Simulation summary

With DFT (r2SCAN), we obtain for the (001) surface of LiNi8Ga3O16 [P-4m2] an adsorption energy of OH by r2SCAN of 0.97 eV, an adsorption energy of OOH by r2SCAN of 3.76 eV and an adsorption energy of OH less that of OOH by r2SCAN of -2.79 eV. Calculations on WPt₁₀Au₄ (001) [C2/m, no. 12] (slab: large) with DFT (r2SCAN) yield an adsorption energy of OH by r2SCAN of 0.76 eV. Calculations on Li₇Hf₁₄N₁₈ (001) [C2/m, no. 12] with DFT (r2SCAN) yield an adsorption energy of OH by r2SCAN of -2.12 eV, an adsorption energy of H2O by r2SCAN of -0.64 eV and an adsorption energy of OH less that of H2O by r2SCAN of -1.47 eV. Calculations on the (100) surface of Ni2GaO4 [Fd-3m] with DFT (r2SCAN) yield an adsorption energy of OH by r2SCAN of -0.35 eV, an adsorption energy of OOH by r2SCAN of 3.90 eV and an adsorption energy of OH less that of OOH by r2SCAN of -4.25 eV.